Simulation summary

Formula & Space group & Case & Method & Remark & Surface formation energy [J/m2] \\
\hline
MgScCu2Ga2 & P-3m1 & (11-20) surface, 10.6 Å film & PET-OMat-S (machine-learned potential) & - & 1.28 \\
CeOBiS2 & P4/nmm & (100) surface, 8.1 Å film & r2SCAN meta-GGA & doubtful: it includes the strain energy of another functional's geometry & 0.55 \\